1. rutile GeO2 (space group P42/mnm), (110) surface, 6.3 Å film: DFT-PBEsol mean distance to the nearest neighbour 1.834 Å, distance between the film's outermost nuclei 5.900 Å, shortest distance between two atoms 1.802 Å
2. HfZr2CN2 (space group I4mm), (110) surface, 4.6 Å film: DFT-PBE mean distance to the nearest neighbour 2.211 Å, distance between the film's outermost nuclei 2.442 Å, shortest distance between two atoms 2.121 Å
3. Mg2Cd3SeTe4 (space group Cm), (010) surface, 6.9 Å film: DFT-PBE mean distance to the nearest neighbour 2.718 Å, distance between the film's outermost nuclei 5.086 Å, shortest distance between two atoms 2.567 Å
4. SnCuS2 (space group No. 99), ultrathin sheet, thickness 1 layer: rev-vdW-DF2 mean distance to the nearest neighbour 2.407 Å, height between the outermost atoms 1.852 Å, lattice constant a 4.549 Å